{"compound": "Ce2S2Te", "space_group": "P-3m1", "system": "neutral S-on-Te antisite, 30-atom cell", "method": "GGA-PBE", "total magnetization of the cell [μB]": 12, "maximum site-projected spin moment [μB]": 0.957}
{"compound": "cubic germanium nitride (Ge3N4)", "space_group": "I-43d", "system": "neutral N vacancy (V(N)), 28-atom cell", "method": "GGA-PBE", "total magnetization of the cell [μB]": 0.926, "maximum site-projected spin moment [μB]": 0.067}
{"compound": "tetragonal dicalcium germanide (Ca2Ge)", "space_group": "I4/mmm", "system": "La-on-Ca substitution (La(Ca)), under +1.5% of biaxial strain in the (001) plane, 1 in 16", "method": "GGA-PBE", "remark": "doubtful: the moment doesn't fit the electron count, so bands are partly filled on this k-mesh", "total magnetization of the cell [μB]": 0.778, "maximum site-projected spin moment [μB]": 0.016}
{"compound": "MgHgS2", "space_group": "R3m", "system": "As substituting for S (next to 1 Hg and 3 Mg), 1 in 14", "method": "B3LYP", "remark": "doubtful", "total magnetization of the cell [μB]": 1}
{"compound": "hexagonal Y3SiF5", "space_group": "P-62m", "system": "neutral F vacancy (V(F)) (3-fold site), 27-atom cell", "method": "GGA-PBEsol", "remark": "doubtful", "total magnetization of the cell [μB]": 0.332, "maximum site-projected spin moment [μB]": 0.054}
{"compound": "trigonal Mg2Zn2SSe3", "space_group": "P3m1", "system": "P-on-S substitution (P(S)), 1 in 4", "method": "r²SCAN", "remark": "doubtful: the moment doesn't fit the electron count, so bands are partly filled on this k-mesh", "total magnetization of the cell [μB]": 0.779, "maximum site-projected spin moment [μB]": 0.237}
{"compound": "GeSb2SeTe3", "system": "Bi substituting for Te (next to 3 Ge) in a sheet, 1 in 12", "method": "LDA", "remark": "doubtful", "total magnetization of the cell [μB]": 0.026, "maximum site-projected spin moment [μB]": 0.002}
{"compound": "monoclinic AgCd2CCl", "space_group": "Pm", "system": "neutral native Cl interstitial (Cl(i)), 30-atom cell", "method": "GGA-PBE", "remark": "doubtful: the moment doesn't fit the electron count, so bands are partly filled on this k-mesh", "total magnetization of the cell [μB]": 0.771, "maximum site-projected spin moment [μB]": 0.079}
{"compound": "alpha-tungsten trioxide", "space_group": "P4/nmm", "system": "neutral native W interstitial (W(i)), 32-atom cell", "method": "LDA", "remark": "doubtful", "total magnetization of the cell [μB]": 2.099}
{"compound": "tetragonal BeZnO2", "space_group": "I-42d", "system": "Ag-on-Zn substitution (Ag(Zn)), 1 in 10", "method": "PBE+D3(BJ)", "total magnetization of the cell [μB]": 0.999, "maximum site-projected spin moment [μB]": 0.322}
{"compound": "Na3LiI4", "space_group": "P-43m", "system": "neutral Cu interstitial, 32-atom cell", "method": "PBE+U", "total magnetization of the cell [μB]": 0.961, "maximum site-projected spin moment [μB]": 0.207}
{"compound": "rhombohedral bismuth ferrite", "system": "Pb-on-Fe substitution (Pb(Fe)), 1 in 6", "method": "PW91", "total magnetization of the cell [μB]": 4, "maximum site-projected spin moment [μB]": 3.835}
{"compound": "hexagonal Na2Sr2CS", "space_group": "P-6", "system": "Br-on-S substitution (Br(S)) (site 2 of 3), 1 in 6", "method": "RPBE+D3", "remark": "doubtful: the moment doesn't fit the electron count, so bands are partly filled on this k-mesh", "total magnetization of the cell [μB]": 0.555, "maximum site-projected spin moment [μB]": 0.012}
{"compound": "cubic thallium hexafluorosilicate (Tl2SiF6)", "space_group": "Fm-3m", "system": "Hg-on-Tl substitution (Hg(Tl)), 1 in 8", "method": "GGA-PBE", "total magnetization of the cell [μB]": 1, "maximum site-projected spin moment [μB]": 0.851}
{"compound": "rhombohedral SrCaO2", "space_group": "R-3m", "system": "P-on-O substitution (P(O)), 1 in 14", "method": "r²SCAN", "total magnetization of the cell [μB]": 0.999, "maximum site-projected spin moment [μB]": 0.338}
{"compound": "β-yttrium disilicate", "system": "neutral Y vacancy (V(Y)), 33-atom cell", "method": "r²SCAN+D3(BJ)-ATM", "total magnetization of the cell [μB]": 3, "maximum site-projected spin moment [μB]": 0.522}